Computed values

Compound	Space group	System	lab value	Theory	Remark	Result
ZnSn2GeO4	Cm	+2.4% biaxial strain in the (100) plane	-	LDA	-	theoretical band gap 1.19 eV
In6N2As3Sb	P3m1	-1% uniaxial strain along [11-20]	-	LDA	-	mean transverse strain 0.327 %
CuInO	C2/c, No. 15	at 8 GPa	-	r2SCAN	-	longest distance from In to its first shell of neighbours 2.369 Å; change in volume -13.38 %
ITeY	-	two-dimensional crystal, on the lattice of BiTeI	-	PW91	-	electron effective mass 0.75 m_e
HfSi8Ti7	Cm, No. 8	-1.6% uniaxial strain along [010]	-	PBE	-	density of states within about 0.4 eV of the Fermi level 0.407 states/eV per atom
SiTa	Cmmm, No. 65	-	-	PBE	-	density of states within about 0.2 eV of the Fermi level 0.415 states/eV per atom; mean Fermi velocity 8.206 10⁵ m/s
CrN2Zr	P-3m1, No. 164	-	-	MACE-MPA-0 (machine-learned potential)	not the ground state; without LO-TO splitting	highest zone-center phonon 477 cm-1
CGe2Si	P3m1, No. 156	-	-	LDA	doubtful: it includes the strain energy of another functional's geometry	formation energy 0.58 eV/atom
Ba2Hf2Se3Te3	P-6m2	at 2 GPa	-	PBE	-	volume 30.6 Å³/atom
YScTa2O8	C2	-	-	MACE-MPA-0 (machine-learned potential)	-	volume 12.0 Å³/atom
Sc4InN5	Immm	+3% biaxial strain in the (001) plane	-	r2SCAN	-	theoretical smallest direct gap 1.334 eV
AlB2-type B2Cr	P6/mmm, No. 191	-	formation enthalpy -130 kJ/mol (298 K)	BLYP	not the ground state; doubtful	formation energy -0.23 eV/atom
CoRuSi4	R-3m, No. 166	at 1.5 GPa	-	r2SCAN	-	density of states within about 0.2 eV of the Fermi level 0.281 states/eV per atom
InN2Sc	P4/mmm, No. 123	-	-	LDA	-	elastic constant C33 339.4 GPa; elastic constant C44 134.6 GPa
Al2MgO6Zr	R32, No. 155	-	-	PBE	-	density 4.536 g/cm³; mean distance to the nearest neighbour 1.927 Å; lattice constant a 5.154 Å; lattice constant c 12.68 Å; mean distance from the Mg site to its 12 nearest neighbours 2.612 Å
Ag3Ba2O7Sc	Pmmm, No. 47	at 8 GPa	-	PBE	-	density of states within about 0.4 eV of the Fermi level 0.172 states/eV per atom